Computed values

r2SCAN on r2SCAN+rVV10 geometries run on Si3N4 (amorphous, 4.3 NH2 + 4.3 NH per nm²), Cl atom (bonded to Si; Cl-Si 2.20 Å; one of 2 alike) of intact adsorbed Si2Cl6, coverage 0.86 per nm² (remark: one small patch, and a learned potential made the glass; the surface is metastable, as it has a lower form) finished: ground-state Bader charge of Cl = -0.76 e, net Bader charge of the core-ionized chlorine atom, core-hole charge included = -0.01 e, adsorbate's uptake of Bader electrons in response to core ionisation (overstates the charge transfer) = 0.11, range of initial-state Cl 2p3/2 core-level shifts among like atoms (max − min) = 0.06 eV